According to ωB97M-V//r²SCAN+rVV10, the reaction O-H* + Hf(NMe2)4 → O-Hf(NMe2)3* + HNMe2 (Hf(NMe2)4 = tetrakis(dimethylamido)hafnium) at a full inhibitor layer of butyltrihydroxysilane (bound by Si(nBu)(OH)3 + OH* → SiC4H11O3* + H2O; 4.2 per nm²) on OH-terminated amorphous HfO2 (6.7 OH nm⁻²) (supercell area of 1.19 nm²) (remark: not checked against measurements; from a constrained structure, not a true saddle; one patch of a glass that a learned potential made; other bonds change too; the reference layer relaxed to a lower form) has a transition-state energy (relative to the separated reactants) of 5.00 eV, an activation barrier (from the adsorbed state) of 5.83 eV and a shift of the transition-state energy by the inhibitor (inhibited less uninhibited surface, each at its best site) of 7.13 eV.